At the GGA-PBEsol level, the (11-20) surface of HfZr2NbN4 (P-6m2) (4.6 Å film) shows a work function of 3.7 eV.
At the GGA-PBEsol level, an I-on-S substitution (I<sub>S</sub>) in ordered Cd<sub>0.5</sub>Zn<sub>0.5</sub>S<sub>0.5</sub>Se<sub>0.5</sub> (No. 156) (substituted fraction x = 1/9) shows a substitution energy of 1.1 eV.
According to GGA-PBE, the (110) face of B3 aluminum phosphide (5.8 Å thick) has an ionization potential of 5.6 eV.
At the LDA level, Fe substituting for Ir in A15 V3Ir (Pm-3n) (1 in 8) shows a density of states within about 0.4 eV of the Fermi level of 0.792 states/eV per atom.